formula & case & theory & remark & free-surface segregation energy from a substitutional site in bulk Cu (negative if bound) (solute at its most stable site on either fracture surface) [eV] \\
\hline
Al at the Σ13 (431)[-111] symmetric tilt grain boundary in fcc Cu & one solute atom per 0.98 nm² & r2SCAN & not checked against measurements & -0.15 \\